rhombohedral NaRuF6 in R-3 by HISS (remark: doubtful: it relaxed to a cell whose proportions differ from the given one's by over 8%) -> hole mass (harmonic mean over directions) 5.253 m_e, shear modulus (Hill average) 6.09 GPa, Young's modulus (Hill average) 12.49 GPa, elastic constant C11 11.83 GPa, elastic constant C12 -4.37 GPa, elastic constant C13 3.63 GPa